Simulation summary

| formula | symmetry | functional | result |
|---|---|---|---|
| Hf2Ni2P3 | C2/m | r2SCAN | per-atom electron population of the occupied Hf(5d) states 3.2; mean energy of the filled hafnium 5d states measured from the Fermi level -3.56 eV; per-atom electron population of the occupied Ni(3d) states 8.9; mean energy of the filled nickel 3d states measured from the Fermi level -2.56 eV; per-atom electron population of the occupied P(3p) states 3.8; mean energy of the filled phosphorus 3p states measured from the Fermi level -4.66 eV |
| ordered Cs0.5K1.5CdPb | Pm | r2SCAN | per-atom electron population of the occupied Pb(6s) states 1.8; DOS-weighted average of E − E_VBM over occupied Pb 6s states -7.97 eV; per-atom electron population of the occupied Pb(6p) states 3.9; DOS-weighted average of E − E_VBM over occupied Pb 6p states -0.97 eV |
| C6ON2S4F | Cmc2_1 | r2SCAN+rVV10 | per-atom electron population of the occupied S(3p) states 3.5; mean energy of the filled sulfur 3p states measured from the Fermi level -5.40 eV; per-atom electron population of the occupied F(2p) states 5.1; mean energy of the filled fluorine 2p states measured from the Fermi level -8.18 eV |
| HfGa4Al | P21/m | r2SCAN | per-atom electron population of the occupied Al(3p) states 1.9; mean energy of the filled aluminum 3p states measured from the Fermi level -4.26 eV |
| Ta2Ru5GaB2 | P4/mbm | r2SCAN | per-atom electron population of the occupied Ta(5d) states 3.7; mean energy of the filled tantalum 5d states measured from the Fermi level -3.03 eV; per-atom electron population of the occupied Ru(4d) states 7.3; mean energy of the filled ruthenium 4d states measured from the Fermi level -2.96 eV; per-atom electron population of the occupied Ga(4s) states 1.0; mean energy of the filled gallium 4s states measured from the Fermi level -7.51 eV |
| Mg2Ir5Si3 | Cmc2_1 | r2SCAN | per-atom electron population of the occupied Ir(5d) states 8.2; mean energy of the filled iridium 5d states measured from the Fermi level -3.48 eV; per-atom electron population of the occupied Si(3p) states 3.0; mean energy of the filled silicon 3p states measured from the Fermi level -5.11 eV |
| lanthanum scandate | I4/mcm | r2SCAN | per-atom electron population of the occupied O(2p) states 4.9; DOS-weighted average of E − E_VBM over occupied O 2p states -1.71 eV |
| Er2Rh3Si | R-3m | r2SCAN | per-atom electron population of the occupied Er(5d) states 2.1; mean energy of the filled erbium 5d states measured from the Fermi level -2.83 eV; per-atom electron population of the occupied Rh(4d) states 8.4; mean energy of the filled rhodium 4d states measured from the Fermi level -2.77 eV; per-atom electron population of the occupied Si(3p) states 2.8; mean energy of the filled silicon 3p states measured from the Fermi level -3.97 eV |
| ZrPt5As | P4/mmm | r2SCAN | per-atom electron population of the occupied Zr(4d) states 2.8; mean energy of the filled zirconium 4d states measured from the Fermi level -4.32 eV; per-atom electron population of the occupied Pt(5d) states 8.9; mean energy of the filled platinum 5d states measured from the Fermi level -4.07 eV; per-atom electron population of the occupied As(4s) states 1.7; mean energy of the filled arsenic 4s states measured from the Fermi level -12.77 eV |
| Ta2BC | Cmcm | r2SCAN | per-atom electron population of the occupied Ta(5d) states 3.9; mean energy of the filled tantalum 5d states measured from the Fermi level -4.06 eV; per-atom electron population of the occupied B(2p) states 2.6; mean energy of the filled boron 2p states measured from the Fermi level -4.88 eV; per-atom electron population of the occupied C(2p) states 3.3; mean energy of the filled carbon 2p states measured from the Fermi level -5.07 eV |
| Ba2Pt4InAs3 | P-4m2 | r2SCAN | per-atom electron population of the occupied In(5p) states 2.0; per-atom electron population of the occupied As(4s) states 1.7; mean energy of the filled arsenic 4s states measured from the Fermi level -11.43 eV; per-atom electron population of the occupied As(4p) states 3.7; mean energy of the filled arsenic 4p states measured from the Fermi level -4.01 eV |
| BiAlV2O8 | P-3m1 | r2SCAN | per-atom electron population of the occupied V(3d) states 2.9; DOS-weighted average of E − E_VBM over occupied V 3d states -3.31 eV; per-atom electron population of the occupied O(2p) states 4.9; DOS-weighted average of E − E_VBM over occupied O 2p states -2.45 eV |
| Sr2ScRh4As3 | P-4m2 | r2SCAN | per-atom electron population of the occupied Sc(3d) states 1.8; mean energy of the filled scandium 3d states measured from the Fermi level -2.52 eV; per-atom electron population of the occupied Rh(4d) states 8.5; mean energy of the filled rhodium 4d states measured from the Fermi level -2.68 eV; per-atom electron population of the occupied As(4s) states 1.6; mean energy of the filled arsenic 4s states measured from the Fermi level -11.86 eV |
| Zn12Bi | I4/mmm | r2SCAN | per-atom electron population of the occupied Zn(3d) states 10; mean energy of the filled zinc 3d states measured from the Fermi level -7.98 eV; per-atom electron population of the occupied Bi(6s) states 2.0; mean energy of the filled bismuth 6s states measured from the Fermi level -11.59 eV; per-atom electron population of the occupied Bi(6p) states 3.9; mean energy of the filled bismuth 6p states measured from the Fermi level -3.89 eV |
| Rb2Au2Pb | C2/c | r2SCAN | per-atom electron population of the occupied Rb(4p) states 6.0; mean energy of the filled rubidium 4p states measured from the Fermi level -12.51 eV; per-atom electron population of the occupied Au(5d) states 9.8; mean energy of the filled gold 5d states measured from the Fermi level -4.10 eV; per-atom electron population of the occupied Pb(6s) states 1.8; mean energy of the filled lead 6s states measured from the Fermi level -8.46 eV |
| Sc3HfRh2 | Pmc21 | r2SCAN | per-atom electron population of the occupied Sc(3d) states 1.8; mean energy of the filled scandium 3d states measured from the Fermi level -1.76 eV; per-atom electron population of the occupied Hf(5d) states 2.9; mean energy of the filled hafnium 5d states measured from the Fermi level -2.03 eV; per-atom electron population of the occupied Rh(4d) states 8.4; mean energy of the filled rhodium 4d states measured from the Fermi level -2.83 eV |
| CaLa3Pt2 | Pmc2_1 | r2SCAN | per-atom electron population of the occupied La(5d) states 2.4; mean energy of the filled lanthanum 5d states measured from the Fermi level -1.93 eV; per-atom electron population of the occupied La(4f) states 0.2; mean energy of the filled lanthanum 4f states measured from the Fermi level -2.22 eV; per-atom electron population of the occupied Pt(5d) states 8.9; mean energy of the filled platinum 5d states measured from the Fermi level -3.43 eV |
| Y6PtSb2 | P-62m | r2SCAN+rVV10 | per-atom electron population of the occupied Sb(5p) states 3.8; mean energy of the filled antimony 5p states measured from the Fermi level -3.21 eV |
| Au3BiSb | P-1 | r2SCAN | per-atom electron population of the occupied Au(5d) states 9.7; mean energy of the filled gold 5d states measured from the Fermi level -4.60 eV; per-atom electron population of the occupied Bi(6s) states 1.9; mean energy of the filled bismuth 6s states measured from the Fermi level -11.16 eV; per-atom electron population of the occupied Bi(6p) states 3.1; mean energy of the filled bismuth 6p states measured from the Fermi level -3.69 eV |
| Tl2PbHgBr6 | R3 | r2SCAN+rVV10 | per-atom electron population of the occupied Tl(6s) states 2.0; DOS-weighted average of E − E_VBM over occupied Tl 6s states -3.62 eV; per-atom electron population of the occupied Tl(6p) states 0.8; per-atom electron population of the occupied Pb(6s) states 2.0; DOS-weighted average of E − E_VBM over occupied Pb 6s states -6.64 eV; per-atom electron population of the occupied Pb(6p) states 1.4 |
| NaHg2OsO4 | I-4m2 | r2SCAN+rVV10 | per-atom electron population of the occupied Hg(5d) states 10; DOS-weighted average of E − E_VBM over occupied Hg 5d states -5.83 eV; per-atom electron population of the occupied Os(5d) states 4.8; DOS-weighted average of E − E_VBM over occupied Os 5d states -7.58 eV; per-atom electron population of the occupied O(2p) states 4.7; DOS-weighted average of E − E_VBM over occupied O 2p states -5.12 eV |
| Rb2Mg5Tl3 | I4/mmm | r2SCAN | per-atom electron population of the occupied Rb(4p) states 6.0; mean energy of the filled rubidium 4p states measured from the Fermi level -12.72 eV; per-atom electron population of the occupied Tl(6s) states 1.8; mean energy of the filled thallium 6s states measured from the Fermi level -6.69 eV; per-atom electron population of the occupied Tl(6p) states 3.3; mean energy of the filled thallium 6p states measured from the Fermi level -1.70 eV |
| CsKMoF6 | P-31c | r2SCAN+U | per-atom electron population of the occupied F(2p) states 5.6; DOS-weighted average of E − E_VBM over occupied F 2p states -4.04 eV |
| Ti3NbC2P2 | P3m1 | r2SCAN | per-atom electron population of the occupied Ti(3d) states 2.8; mean energy of the filled titanium 3d states measured from the Fermi level -2.67 eV; per-atom electron population of the occupied Nb(4d) states 4.1; per-atom electron population of the occupied C(2p) states 3.3; mean energy of the filled carbon 2p states measured from the Fermi level -3.45 eV; per-atom electron population of the occupied P(3p) states 3.7 |